Calculated properties

Within r2SCAN meta-GGA, a (210)-oriented surface of Co$_{2}$N in P4/mmm is found to have a surface formation energy of 1.43 J m⁻². Within r2SCAN meta-GGA, a (111)-oriented surface of SrAl$_{2}$SiO$_{3}$N$_{2}$ in P2$_{1}$2$_{1}$2$_{1}$ (remark: may be polar) is found to have a surface formation energy of 1.54 J m⁻². Within r2SCAN meta-GGA, a (133)-oriented surface of Li$_{2}$Mg$_{6}$Al in Fmmm is found to have a surface formation energy of 0.64 J m⁻². A (010)-oriented surface of SnTaNbO$_{6}$ in Cc was studied in r2SCAN meta-GGA, where its surface formation energy equals 0.93 J m⁻².